formula, space group, system, method, remark, result, experiment
Al3NPAs, P3m1, +2.4% uniaxial strain along [0001], PET-OMat-S+D3(BJ) (machine-learned potential), -, average volume per atom 17.5 Å3/atom, -
CaAg2SiO4, I-42m, -, SevenNet-0 (machine-learned potential), -, softest optical mode frequency at q = 0 (negative if unstable) 60.72 cm-1, -
Pb2Ge2Se3Te3, Cm, -, AM05, doubtful: it includes the strain energy of another functional's geometry, enthalpy of formation -0.14 eV per atom, -
AlTi4CN4, R3m, -, SCAN, -, average volume per atom 9.5 Å3/atom, -
NbLuN2F2, P-4m2, -, PET-MAD-S 1.6 (machine-learned potential), -, enthalpy of formation -2.43 eV per atom, -
phosphorus (P), Cmce, -, optB88-vdW, -, theoretical band gap 0.00 eV, band gap = 0.3 eV (A17)
Na2MgSn, P63/mmc, +3% biaxial strain in the (0001) plane, DFT-PBEsol, -, softest optical mode frequency at q = 0 (negative if unstable) 45.66 cm-1, -
Ge3Si, P-4m2, -, vdW-DF, -, enthalpy of formation 0.03 eV per atom, -
Hf4SO7, P1, uniaxial strain ∥ [010]: -2%, DFT (LDA), -, maximum distance from Hf to its first-shell neighbors 2.410 Å; mean strain normal to the load axis 0.690 %, -
ZrHfSrBaO6, P2/m, -, SCAN, -, average volume per atom 14.2 Å3/atom, -
Pb2BaAs2O8, P1, -, PBE0@PBE, -, theoretical Eg (direct) 5.743 eV, -
Si5Ge4Sn, R3m, -0.8% (0001) biaxial strain, DFT-PBE, -, unit cell dimension a 3.986 Å; unit-cell parameter c 49.65 Å; ρ_calc 4.008 g/cm³; avg. NN distance rNN 2.425 Å; minimum distance from Si to its nearest neighbors 2.367 Å; maximum distance from Si to its first-shell neighbors 2.434 Å, -
Cd2ZnMg3S3Se3, Cm, "+3% strain along the [010] axis, no transverse cell relaxation", HSE06@PBE, -, theoretical Eg (direct) 2.467 eV, -
ZrNb2N3, I4/mmm, -, revTPSS, -, theoretical band gap 0.00 eV, -
PtGeSb2TeSe4, Cm, -, DFT-PBEsol, -, N(E) within ~0.2 eV of EF 0.452 states/eV per atom, -
cadmium germanium phosphide (CdGeP2), R3m, +1.5% (0001) biaxial strain, PET-OMat-S (machine-learned potential), -, energy relative to the unstrained structure 3.920 meV atom⁻¹; avg. in-plane stress (+ = tension) 1.695 GPa, -